Simulation summary

r²SCAN predicts that ScFe4Ga4Al4 [I4/mmm] (remark: doubtful) has a bulk modulus B<sub>0</sub> of 106 GPa. PBEsol gives Al<sub>6</sub>P<sub>5</sub>Sb [C2] a bulk modulus B<sub>0</sub> of 80 GPa. PET-OMat-S+D3(BJ) (machine-learned potential) predicts that MgHg<sub>2</sub>STe<sub>2</sub> [P1] has a bulk modulus B<sub>0</sub> of 43 GPa. PBEsol predicts that chalcopyrite AgInS2 [I-42d] has a bulk modulus B<sub>0</sub> of 63 GPa. When it is measured, the bulk modulus is 54.1 GPa (chalcopyrite).